Simulation summary

LAK on r²SCAN geometries run on amorphous InGaZnO4 with a low mass density of 5.53 g cm⁻³, O atom (bonded to 1 In, 1 Ga and 1 Zn; 3.56 Å from the defect) at interstitial H (charge +1; as a hydroxyl; nearest metals Zn at 2.5 Å, Ga at 2.5 Å, Zn at 2.5 Å, Ga at 2.7 Å and Zn at 3.0 Å) (remark: such values missed their lab check; a learned potential made the glass) finished: ¹⁷O quadrupole coupling constant (C_Q) = 5.11 MHz